Calculations on W4Ru [I4/mmm] with rev-vdW-DF2 yield a volume per atom of 15.5 Å3/atom.
With DFT (LDA), we obtain for Ti10PbSi [C2/m, monoclinic] an average DOS within approximately ±0.4 eV of the Fermi level of 1.327 states/eV per atom.